Simulation summary

* NiAs-type TiSe: r2SCAN+D4 formation energy -1.27 eV/atom [lab value: TiSe (phase not stated): formation enthalpy = -222 kJ/mol (298.15 K, provisional value, uncertainty 42 kJ/mol, phase homogeneity range uncertain, calorimetry)]
* Ga2Te [P42/ncm]: r2SCANh formation energy -0.30 eV/atom
* V3Ir2CrO12 [No. 35]: r2SCAN+U formation energy -1.92 eV/atom
* HfSe2O6 [No. 147]: r2SCAN+rVV10 formation energy -1.82 eV/atom
* In4BiLu3Te6Se2 [No. 166]: r²SCAN formation energy -0.93 eV/atom
* IrRh2 [No. 194]: r²SCAN formation energy 0.01 eV/atom
* TlAg5Se [No. 129]: r2SCAN+rVV10 formation energy -0.11 eV/atom
* SiP [P63/mmc]: r2SCAN+rVV10 formation energy -0.17 eV/atom [lab value: SiP (Cmc21): formation enthalpy = -62 kJ/mol (298 K, relative to white phosphorus)]
* SnHgCs2Se2S2 [No. 15]: r²SCAN formation energy -0.91 eV/atom
* zinc-blende GeSi [F-43m]: r²SCAN formation energy 0.01 eV/atom
* Ni2O3 [No. 11]: r2SCAN+U formation energy -0.85 eV/atom [lab value: Ni2O3 (phase not stated): formation enthalpy = -489.5 kJ/mol]
* antifluorite Li2Te: HSE06 formation energy -1.17 eV/atom [lab value: formation enthalpy = -355.64 kJ/mol (298.15 K)]
* KInSb3P [P21/m]: r²SCAN formation energy -0.29 eV/atom
* CaCdS2 [R-3m]: r2SCAN+rVV10 formation energy -1.60 eV/atom
* Sc2H2S [P-3m1]: r²SCAN formation energy -1.33 eV/atom
* CuSiO3 [No. 62]: r2SCAN+U formation energy -2.11 eV/atom
* Al2CuAgSe4 [No. 121]: HSE06 formation energy -0.76 eV/atom
* Cr2SiO5 [P-1]: r²SCAN formation energy -2.63 eV/atom
* Mn3Sr4O10 [No. 64]: r2SCAN+U formation energy -2.63 eV/atom
* Li2Ge2S5 [No. 25]: r2SCAN+D4 formation energy -0.80 eV/atom
* Al2CdO4 [No. 148]: r²SCAN formation energy -2.72 eV/atom [lab value: Al2CdO4 (phase not stated): formation enthalpy = -458.8 kcal/mol (298 K)]
* Bi2PtNbHf4 [No. 140]: r²SCAN formation energy -0.42 eV/atom
* TaTiPbRbS6 [No. 11]: r²SCAN formation energy -1.23 eV/atom
* MoWMg2N4 [No. 187]: r²SCAN formation energy -1.07 eV/atom
* ScCdTe [No. 129]: r2SCAN+rVV10 formation energy -0.77 eV/atom
* Al8Mg3Si3P14 [No. 1]: PBEsol formation energy -0.50 eV/atom
* MgAuGa [P-62m]: r2SCAN+rVV10 formation energy -0.43 eV/atom
* NbZnLaCaN4 [No. 82]: r²SCAN formation energy -1.12 eV/atom
* molybdite (MoO3): r2SCAN+U formation energy -1.87 eV/atom [lab value: formation enthalpy = -745.2 kJ/mol, or -1.931 eV/atom (molybdite, 298 K)]
* HgGeO3 [R-3]: HSE06+D3 formation energy -1.14 eV/atom
* Ta5TiC6 [No. 12]: r²SCAN formation energy -0.77 eV/atom
* santarosaite (CuB2O4): r2SCAN+U formation energy -2.18 eV/atom